Simulation summary

We ran r²SCAN+rVV10, from the Fermi surface on CeRu2Ge2 (space group I4/mmm) and found that its mean intraband plasma frequency is 3.32 eV.
We ran r²SCAN, from the Fermi surface on MoBe3 (space group R-3m) and found that its mean intraband plasma frequency is 3.76 eV.
When Pt2Al3 (space group P-3m1) is calculated with r²SCAN, from the Fermi surface, the mean intraband plasma frequency is 5.53 eV.
We ran r²SCAN, from the Fermi surface on C14 WBe2 (space group P63/mmc) and found that its mean intraband plasma frequency is 3.35 eV.
We ran r²SCAN+rVV10, from the Fermi surface on NaSn3Se4 (space group Cmmm) and found that its mean intraband plasma frequency is 2.85 eV.
We ran r²SCAN, from the Fermi surface on V3B4 (space group Immm) and found that its mean intraband plasma frequency is 4.85 eV.
We ran r²SCAN, from the Fermi surface on Cu3GeS4 (space group I-42m) and found that its mean intraband plasma frequency is 2.90 eV.
When Sb2AsTe (space group R-3m) is calculated with r²SCAN, from the Fermi surface, the mean intraband plasma frequency is 9.34 eV.
When Ta2Au (space group Fmmm) is calculated with r²SCAN, from the Fermi surface, the mean intraband plasma frequency is 5.81 eV.
We ran r²SCAN, from the Fermi surface on Sc2S (space group P4/nmm) and found that its mean intraband plasma frequency is 2.85 eV.
When Na2In3Ge (space group Cm) is calculated with r²SCAN, from the Fermi surface, the mean intraband plasma frequency is 3.72 eV.
We ran r²SCAN+rVV10, from the Fermi surface on B2 YAu and found that its mean intraband plasma frequency is 5.64 eV.
We ran r²SCAN+rVV10, from the Fermi surface on Ag2TeSe2 (space group C2/m) and found that its mean intraband plasma frequency is 3.17 eV.
When ZrCoGe2 (space group Cmcm) is calculated with r²SCAN+rVV10, from the Fermi surface, the mean intraband plasma frequency is 3.99 eV.
We ran r²SCAN+rVV10, from the Fermi surface on TlSn4S8 (space group C2/m) and found that its mean intraband plasma frequency is 2.27 eV.
When Y4MgCu (space group F-43m) is calculated with r²SCAN, from the Fermi surface, the mean intraband plasma frequency is 1.13 eV.
When AcAl3 (space group P63/mmc) is calculated with r²SCAN, from the Fermi surface, the mean intraband plasma frequency is 3.52 eV.
We ran r²SCAN, from the Fermi surface on Hf4TiN4 (space group I4/m) and found that its mean intraband plasma frequency is 3.62 eV.
When Ba2RhCu (space group P6_3/mmc) is calculated with r²SCAN+rVV10, from the Fermi surface, the mean intraband plasma frequency is 2.04 eV.
We ran r²SCAN, from the Fermi surface on CaZnGa4 (space group Cmcm) and found that its mean intraband plasma frequency is 5.29 eV.
We ran r²SCAN, from the Fermi surface on Sc2Ga3 (space group Fdd2) and found that its mean intraband plasma frequency is 3.13 eV.
We ran r²SCAN, from the Fermi surface on Sc2AlB2 (space group Cmmm) and found that its mean intraband plasma frequency is 3.91 eV.
When Ba4ZrNb9O18 (space group I4/mmm) is calculated with r²SCAN, from the Fermi surface, the mean intraband plasma frequency is 2.61 eV.
We ran r²SCAN, from the Fermi surface on Y4Bi3Te (space group I4/mmm) and found that its mean intraband plasma frequency is 3.32 eV.
When ScZr4N4 (space group I4/m) is calculated with r²SCAN, from the Fermi surface, the mean intraband plasma frequency is 4.08 eV.
We ran r²SCAN, from the Fermi surface on Y3HfN4 (space group Pm-3m) and found that its mean intraband plasma frequency is 4.69 eV.
We ran r²SCAN, from the Fermi surface on Zr3TaC4 (space group Pm-3m) and found that its mean intraband plasma frequency is 5.03 eV.
When WC-type HfS (space group P-6m2) is calculated with r²SCAN, from the Fermi surface, the mean intraband plasma frequency is 1.02 eV.
When CaGaN (space group P4/nmm) is calculated with r²SCAN, from the Fermi surface, the mean intraband plasma frequency is 4.23 eV.
When MgRh2 (space group Pnma) is calculated with r²SCAN+rVV10, from the Fermi surface, the mean intraband plasma frequency is 3.27 eV.
When TlHfTe2 (space group R-3m) is calculated with r²SCAN+rVV10, from the Fermi surface, the mean intraband plasma frequency is 3.42 eV.
When LaPtSi2 (space group Cmcm) is calculated with r²SCAN, from the Fermi surface, the mean intraband plasma frequency is 4.40 eV.